At the DFT-r2SCAN level, B on W's site in amorphous WN (mean over sites) (remark: not checked against measurements; a learned potential made the glass; some hops differ from the host atom's; only 2 sites gave a value; sites were chosen for an easy hop of the host's atom) shows an Eb(solute–V_W), neighbouring pair, positive for attraction of 0.31 eV.
At the binary-encounter-Bethe (BEB) theory on G0W0 levels//ωB97X-D3(BJ) level, gaseous POI (name: iodooxophosphorus) (remark: not checked against measurements) shows a Maxwell-averaged electron ionisation rate coefficient ⟨σv⟩ at Te = 2 eV of 3.6e-16 m³/s, a Maxwell-averaged electron ionisation rate coefficient ⟨σv⟩ at Te = 3 eV of 2.8e-15 m³/s, a Maxwell-averaged electron ionisation rate coefficient ⟨σv⟩ at Te = 5 eV of 1.7e-14 m³/s and a Maxwell-averaged electron ionisation rate coefficient ⟨σv⟩ at Te = 10 eV of 7.9e-14 m³/s.
At the DFT-r2SCAN level, W_Hf in HfZrO4 (hafnium zirconate) [Cmmm, orthorhombic] shows a d_min(W–O), q = -3 of 2.01 Å and a W dopant offset from the lattice site at q = -3 of 0.25 Å.
At the r2SCAN+rVV10 level, an N dangling bond (backed by two Si and one Ga) near the interface of Si3N4 on the polar faces of Al0.25Ga0.75N (1.4 Å into the amorphous Si3N4 from interface 1, the metal face, (0001), of Al0.25Ga0.75N against Si3N4, total charge 0, reaction: N-H + H′2 → N-H′ + HH′) (remark: one path at one site in one model; not checked against measurements) shows a reaction energy of 0.00 eV.
At the CCSD(T)//ωB97X-D3(BJ) level, the gas-phase dissociative ionization e⁻ + Fe(CO)(NO)2 → Fe(NO)2 + CO⁺ + 2 e⁻ (remark: not checked against measurements) shows a thermochemical threshold Eth(0 K) of 15.30 eV.
At the r2SCAN ΔSCF on r2SCAN+rVV10 geometries level, an O atom (bonded to Mo, and to Cu of the surface) of intact adsorbed MoO2Cl2 on bare Cu(100) (coverage 0.99 per nm²) (remark: not checked against measurements; at best metastable, as a reacted form is lower) shows an O 1s binding energy shift relative to O bonded to Mo in gas-phase MoO2Cl2 (work function of the adsorbate-free surface added) of -3.44 eV, an O 1s BE shift, initial-state part (adsorbate-free surface WF added, reference: O bonded to Mo in gas-phase MoO2Cl2) of -0.34 eV and an electronic relaxation part of the work-function-corrected oxygen 1s XPS shift vs. O attached to Mo in MoO2Cl2 vapour (Φ of the adsorbate-free surface added) of -3.10 eV.
According to RPBE//rev-vdW-DF2, SiH2Cl2* → SiHCl2* + H* on Si-terminated C54-TiSi2(111) with 5.9 I/nm² preadsorbed (1.36 nm² of surface per periodic cell) (remark: the surface itself rearranges; an adsorbed state may be short-lived; the layer has a lower arrangement that the search missed; counts from the reactant's rearranged layer; the top may be too high, as its layer is in a higher form than the reactant's) has an Ea of the reverse step, with the products adsorbed apart as the reference of 0.37 eV.
At the ωB97X-D3(BJ) level, gaseous Si(GeH3)(NMe2)3⁺ (doublet, cation of: tris(dimethylamino)(germyl)silane) shows a zero-point vibrational energy (ZPVE) of 7.490 eV.
According to r2SCAN+rVV10, hexafluorobutadiene adsorbed on bare MgO(100) (adsorbed without dissociation, 0.71/nm²) (remark: at best metastable, as a reacted form is lower in r2SCAN+rVV10) has a shortest adsorbate–surface C–Mg distance of 2.45 Å, a shortest adsorbate–surface F–Mg distance of 2.08 Å, a shortest adsorbate–surface C–O distance of 1.35 Å, a largest change in C–F bond distance upon adsorption of 0.168 Å and a largest C-C bond length change upon adsorption of 0.131 Å.
According to ωB97X-D3(BJ), the gas-phase protolysis Co(tmeda)Cl2 + CH3CH(CH3)OH → Co(CH3CH(CH3)O)(tmeda)Cl + HCl (tmeda: tetramethylethylenediamine) has a Co–O internuclear separation for the new bond in the first-listed product of 1.85 Å, a Co-O Mayer BO (bond formed, product 1) of 0.78, a Hirshfeld charge of Co in the first product of 0.27 e, a newly formed H–Cl bond distance in product 2 of 1.28 Å and a H–Cl Mayer bond order in the second product (new bond) of 0.99.
At the optB86b-vdW on r2SCAN geometries level, dissolved Pt in RuSi [Pm-3m] (rich limits set by the pure elements or spontaneous vacancies, ignoring other compounds) (remark: the same calculation in r2SCAN missed its lab check; may not be converged with the cell's size; this route is in doubt) shows an equilibrium Ea for Ru-vacancy-assisted diffusion from the ground-state site, Ru-rich of 4.74 eV and an equilibrium Ea for Ru-vacancy-assisted diffusion from the ground-state site, Si-rich of 4.14 eV.
According to r2SCAN on HSE06 geometries, Mn on Ga's site in zinc-blende GaAs [F-43m] (charge -1, spin 5/2, about Td symmetry, nucleus: Ga with 4 As at 2.42 to 2.47 Å, 4.02 Å from the atom with the most spin, mean of 12 alike) has an integrated spin magnetization in the atom's Voronoi volume of 0.014 electrons.
According to r2SCAN+rVV10, a shorted capacitor of wurtzite Al0.67Sc0.33N (0001) between Mo(110) electrodes (8 cation planes thick, ordered alloy with zigzag chains of the rarer cation, bcc Mo strained to fit the film, abrupt single-domain model, with 1/3 N removed and 1/3 O added for each outermost cation at its top interface, polarized toward the top interface, planes counted from the interface that the polarization points away from) (remark: not checked against measurements) has an out-of-plane polar displacement of cations relative to anions in cation layer 7 of 0.49 Å.
At the DFT-r2SCAN level, Si_Zr–Y_Zr in monoclinic zirconium(IV) oxide [P2_1/c, monoclinic] (charge -1, atom: Y with 7 O at 2.14 to 2.39 Å, part of the defect) shows a ground-state partial charge on yttrium from Bader analysis of 2.24 e.
At the r2SCAN+rVV10 level, an orthorhombic (Pca2_1) HfO2(001) ferroelectric capacitor with W(110) electrodes at zero bias (8 cation planes thick, bcc W strained to fit the film, abrupt single-domain model, polarization counted from cubic fluorite, with 1 O added for each outermost cation at its top interface, polarized toward the top interface, planes counted from the interface that the polarization points away from) (remark: not checked against measurements) shows a layer-resolved density of states at EF for cation layer 1 of 0.11 per eV per cation, a layer-resolved density of states at EF for cation layer 2 of 0.0062 per eV per cation, a layer-resolved density of states at EF for cation layer 3 of 0.00031 per eV per cation, a layer-resolved density of states at EF for cation layer 4 of 2.1e-05 per eV per cation, a layer-resolved density of states at EF for cation layer 5 of 1.7e-05 per eV per cation and a layer-resolved density of states at EF for cation layer 6 of 0.00020 per eV per cation.
At the DFT-HSE06 level, Bi_Se in antimonselite (diantimony triselenide) (4c site, 3 antimony neighbours, average distance 2.87 Å, chemical potentials fixed at the pure-element values) (remark: not checked against measurements) shows a charge-state -1 formation energy (EF at the VB maximum) of 2.18 eV.
At the r2SCAN with semicore states level, an O atom (bonded to 1 In, 1 Ga and 1 Zn at 1.83 to 2.18 Å) in a-InGaZnO (In:Ga:Zn = 2:3:1) (quenched structure 6, no defects) (remark: such values missed their lab check; a learned potential made the glass) shows a C_Q(¹⁷O) of 5.97 MHz.
According to LDA on r2SCAN+rVV10 geometries, a freestanding ZrO2 membrane with (111) faces and 6 cation layers, derived from the polar oIII polymorph (Pca2_1) (P ∥ c, 1 OH⁻ (positive face) and 1 H⁺ (negative face) per 46 Å² cell, with 2 La in place of Zr and 1 missing O, dopants in the +P face's outermost cation layer) (remark: not checked against measurements; sensitive to the arrangement of H) has a change in vacuum-level offset upon doping (positive-polarization face minus negative-polarization face) of -1.18 eV.
At the r2SCAN with semicore states level, a Ga atom (bonded to 5 O at 1.85 to 2.07 Å) in amorphous In-Ga oxide (In:Ga = 1:5) (defect-free, quenched sample 8) (remark: such values missed their lab check; a learned potential made the glass) shows a C_Q(⁷¹Ga) of -15.6 MHz.
At the harmonic transition-state theory on optB88-vdW//rev-vdW-DF2 level, the reaction Ti(CH3)2Cp2* → Ti(CH3)2(Cp)* + (Cp)* on Si-terminated TiSi(210) (axes b < c < a) (remark: the same calculation in rev-vdW-DF2 missed its lab check on barriers; DFT didn't follow the whole path; the saddle is mainly another motion than the bond's breaking) shows a log10(kf/s⁻¹) at 200 °C of 0.0, a log10(kf/s⁻¹) at 300 °C of 2.3, a log10(kf/s⁻¹) at 400 °C of 3.9, a 300 °C reverse rate constant per site at unit coverages, log10(k/s⁻¹) of -6.3 and a log10 of the reactive uptake coefficient per gas-surface collision at T = 300 °C of -5.5.
At the DFT-r2SCAN level, a V_N–H pair near the Si3N4/GaN heterointerface on the polar faces (1.2 Å from the Ga-face GaN (0001) interface (interface 1) into the amorphous Si3N4) (remark: one site in one model; a metastable level in HSE06; the same calculation in HSE06 missed its lab check) shows a thermodynamic charge-state transition energy (+1/0) from the valence band top of GaN of 1.32 eV.
At the ωB97X-D3(BJ) level, the gas-phase addition of HF to OsO4 to form OsO3(OH)F shows an entropy of reaction at 298 K and 1 bar of -124.7 J/(mol K) and a ΣZPE(products) − ΣZPE(reactants) of 12.4 kJ mol⁻¹.
At the HISS level, F-doped amorphous Ga-Zn-O (one F_O, Ga:Zn = 2:1) (O site, first coordination shell in the undefected structure: 2 Ga (1.84, 1.88 Å) + 1 Zn (1.96 Å)) (remark: a learned potential made the glass; not checked against measurements; one site in one model; one of its charges may have a lower form; includes a lasting rearrangement of the glass) shows a (1+/1-) level's depth below the conduction band minimum of -0.27 eV.
According to DFT-r2SCAN, N_Se in 2H-tungsten(IV) selenide (2H polytype, at the measured lattice, charge 0, C3v symmetry, local vibrational mode: the highest of 3) has a wave number within the harmonic approximation of 590 cm^-1 and a ν̃_harm (¹⁴N → ¹⁵N at the defect's N) of 571 cm^-1.
At the DFT-HSE06 level, F_C–Ti_Si in 4H-carborundum [P6_3mc, hexagonal] (4H polytype, charge 0, spin 1/2, on the hexagonal site of Si and the quasi-cubic site of C, about Cs symmetry, nucleus: Si with 4 C at 1.88 to 1.90 Å, 5.21 Å from the atom with the most spin, mean of 2 alike) shows an integrated spin magnetization in the atom's Voronoi volume of 0.011 electrons, a PAW-sphere s spin population of the atom of 0.002 electrons, a local p-channel spin population (PAW-sphere projection) of 0.003 electrons and a Nd↑ − Nd↓ in the atom's PAW sphere of 0.002 electrons.
At the r2SCAN + one-dimensional multiphonon theory with HSE06 coupling level, Cl_S in 2H-moly disulfide [P6_3/mmc, hexagonal] (total magnetization (μB): 0 for q = +1, 1 for q = 0) (remark: from an extrapolated curve; other routes probably dominate; such values missed their lab check badly, and real capture can be far faster) shows a direct nonradiative multiphonon hole capture cross section at room temperature, initial charge state 0 of 2.1e-19 cm².
According to HSE06 ΔSCF on r2SCAN+rVV10 geometries, a C atom (in C6H18N3Sn; bonded to 3 H and N; one of 6 alike) of the adsorbed product of the step O-H* + Sn(NMe2)4 → O-Sn(NMe2)3* + HNMe2 on hydroxylated bixbyite In2O3(111) surface with 3.4 bridging OH groups per nm² (areal coverage of 0.56 per square nanometer) (remark: its lab check passed, but had no case like this; the product may have lower forms) has a C 1s binding energy (referenced to the vacuum level of the adsorbate-free surface, calibrated to one measured line) of 290.07 eV.
According to PBEsol ΔSCF on r2SCAN+rVV10 geometries, a C atom (in C4H11N2, which has no bond to the surface; bonded to 3 H and N; one of 2 alike) of reacted N,N'-dimethylacetamidine (turned into C4H11N2 (with H from the slab, with no bond to the surface)) on α-cristobalite SiO2(101) with 4.9 single silanols per nm² (coverage 0.61 per nm²) (remark: not checked against measurements; other products may be lower) has a core-level C 1s binding-energy shift (relative to C bonded to 3 H and N in gaseous HMe-amd, a mean over 2 such atoms) of 0.80 eV.
According to RPBE//rev-vdW-DF2, SiH3N(CH3)2 on PF3-precovered (2.9 nm⁻²) Ni-terminated δ-Ni2Si(100), b<a<c (1.05 nm² of surface per periodic cell) (remark: the same calculation in rev-vdW-DF2 missed its lab check on clean surfaces; the layer rearranges into a higher form than its reference, and a lower one may exist; an adsorbed state may be short-lived; it may split as it lands) has a binding energy to the surface (negative if bound) of -0.49 eV and a shift in adsorption energy vs. the clean surface (positive if weaker) of 0.65 eV.
According to RPBE//rev-vdW-DF2, *CH2OH → *CHOH + *H on the Hf/N-terminated HfN(100) facet (remark: not checked against measurements) has a reaction energy at infinite separation of the adsorbed species of 1.05 eV.
At the rev-vdW-DF2 level, Al(iPr-amd)Cl2 adsorbed on Al/Cu-terminated θ-CuAl2(101) (iPr-amd: N,N'-diisopropylacetamidinate) shows a shortest Al-Cu distance (adsorbate Al, surface Cu) of 2.40 Å, a minimum Al-Al bond length between adsorbate and surface of 2.97 Å, a shortest N-Al distance (adsorbate N, surface Al) of 2.04 Å, a shortest Cl-Al distance (adsorbate Cl, surface Al) of 2.27 Å, a r(Al–C) within the adsorbate of 2.50 Å and a longest intra-adsorbate C-C bond length of 1.53 Å.
According to DFT-r2SCAN, a Ga atom (bonded to 4 O; 2.88 Å from the defect) at interstitial H (charge +1; as a hydroxyl; nearest metals Ga at 2.4 Å, In at 2.5 Å, In at 2.5 Å, Zn at 2.7 Å and Ga at 2.9 Å) in a-InGaZnO (In:Ga:Zn = 1:3:2) (remark: such values missed their lab check; a learned potential made the glass) has a C_Q(⁷¹Ga) of -9.4 MHz and an electric-field-gradient (EFG) asymmetry η of 0.85.